{"compound": "hydroxylated monoclinic ZrO₂(1̄11) surface (4.5 bridging OH/nm²)", "system": "surface Zr atom (bonded to 6 O and H; 1.3 Å below the adsorbate-free surface's top heavy atom) beside the adsorbed product of the step O-H* + SiH2Cl2 → O-SiH2Cl* + HCl, coverage = 0.75/nm2", "method": "HSE06 ΔSCF on r2SCAN+rVV10 geometries", "remark": "its lab check passed, but had no case like this; the product may have lower forms; less sure for a transition metal in a compound", "core-level Zr 3d5/2 binding-energy shift (relative to the substrate's own line) [eV]": 0.13}